{"compound": "an extra Ru atom in amorphous HfSiO4", "system": "charge +4, mean over cells' lowest sites", "method": "DFT-r2SCAN", "remark": "this method missed its lab check; a learned potential made the glass", "nearest-neighbor distance of Ru [Å]": 1.85}
{"compound": "interstitial Ru in amorphous HfO2", "system": "charge state -1, averaged over the lowest-energy site in each cell", "method": "DFT-r2SCAN", "remark": "this method missed its lab check; a learned potential made the glass", "nearest-neighbor distance of Ru [Å]": 2.10}
{"compound": "interstitial Ru in amorphous Y2Si2O7", "system": "charge state 0, averaged over the lowest-energy site in each cell", "method": "DFT-r2SCAN", "remark": "this method missed its lab check; a learned potential made the glass", "nearest-neighbor distance of Ru [Å]": 2.08}
{"compound": "an extra Ru atom in amorphous Hf2Si2O5N2", "system": "charge 0, mean over cells' lowest sites", "method": "DFT-r2SCAN", "remark": "this method missed its lab check; a learned potential made the glass", "nearest-neighbor distance of Ru [Å]": 2.09}
{"compound": "extra Ru atom in amorphous fluorosilicate glass (SiOF) with 7% F", "system": "charge state +1, averaged over the lowest-energy site in each cell", "method": "DFT-r2SCAN", "remark": "this method missed its lab check; the glass is a bond-switching model", "nearest-neighbor distance of Ru [Å]": 2.32}
{"compound": "an extra Ru atom in amorphous GeSe2", "system": "charge 0, mean over cells' lowest sites", "method": "DFT-r2SCAN", "remark": "this method missed its lab check; a learned potential made the glass; the guest binds to a flaw of the glass in some cells", "nearest-neighbor distance of Ru [Å]": 2.42}
{"compound": "extra Ru atom in amorphous SiO2 with one OH group per six Si", "system": "charge state 0, averaged over the lowest-energy site in each cell", "method": "DFT-r2SCAN", "remark": "this method missed its lab check; the glass is a bond-switching model", "nearest-neighbor distance of Ru [Å]": 1.72}
{"compound": "a-SiOₓ with x = 1.5 and one extra Ru atom", "system": "charge state +1, averaged over the lowest-energy site in each cell", "method": "DFT-r2SCAN", "remark": "this method missed its lab check; the glass is a bond-switching model", "nearest-neighbor distance of Ru [Å]": 2.17}
{"compound": "Ru_i in a-SiBCN:H (8% H)", "system": "charge state +3, averaged over the lowest-energy site in each cell", "method": "DFT-r2SCAN", "remark": "this method missed its lab check; the glass is a bond-switching model; the guest binds to a flaw of the glass in some cells; charge or spin leaves the guest in some cells", "nearest-neighbor distance of Ru [Å]": 2.04}
{"compound": "interstitial Ru in amorphous AlN", "system": "charge state -1, averaged over the lowest-energy site in each cell", "method": "DFT-r2SCAN", "remark": "this method missed its lab check; a learned potential made the glass", "nearest-neighbor distance of Ru [Å]": 2.09}
{"compound": "an extra Ru atom in amorphous Ta2O5", "system": "charge +1, mean over cells' lowest sites", "method": "DFT-r2SCAN", "remark": "this method missed its lab check; a learned potential made the glass", "nearest-neighbor distance of Ru [Å]": 2.01}
{"compound": "Cu (copper)", "space_group": "Fm-3m", "system": "ruthenium replacing copper at the 60-degree (1/2)⟨110⟩ dislocation, 1/2⟨110⟩(111) slip system, dislocation line along ⟨110⟩, one defect every 7.6 Å along the dislocation", "method": "DFT-PBEsol", "shortest bond length of Ru at the dislocation core [Å]": 2.49, "net charge of Ru at the dislocation core from Löwdin population analysis [e]": -0.49, "distance from the dislocation core center to the most stable site [Å]": 3.5, "excess Voronoi volume of the lowest-energy site, evaluated in the undecorated dislocation core [%]": 5.9}
{"compound": "Mo (molybdenum)", "space_group": "Im-3m", "system": "substitutional Ru on the Mo site at the 1/2⟨111⟩ edge dislocation, 1/2⟨111⟩(110) slip system, dislocation line along ⟨112⟩, one defect every 7.7 Å along the dislocation", "method": "DFT-PBEsol", "shortest bond length of Ru at the dislocation core [Å]": 2.45, "net charge of Ru at the dislocation core from Löwdin population analysis [e]": 0.12, "distance from the dislocation core center to the most stable site [Å]": 0.7, "excess Voronoi volume of the lowest-energy site, evaluated in the undecorated dislocation core [%]": -3.3}
{"compound": "additional Ru atom in porous low-k organosilicate (SiCOH) containing two CH3 groups for every three Si", "system": "charge state -1, averaged over the lowest-energy site in each cell", "method": "DFT-r2SCAN", "remark": "this method missed its lab check; the glass is a bond-switching model", "nearest-neighbor distance of Ru [Å]": 1.57}
{"compound": "an extra Ru atom in amorphous HfAl2O5", "system": "charge -1, mean over cells' lowest sites", "method": "DFT-r2SCAN", "remark": "this method missed its lab check; a learned potential made the glass", "nearest-neighbor distance of Ru [Å]": 2.02}